DFT results

compound, symmetry, functional, onset of direct absorption at 1 per μm [eV], calculated onset above band gap [eV], onset of direct absorption at 10 per μm [eV], direct absorption at 589 nm [per μm], efficiency of an ideal solar cell 0.5 μm thick by direct absorption [%]
CdMgBaF₆, #74, r2SCAN shifted to the HSE06 gap, 6.89, 0.24, 7.71, 0.00, 0.0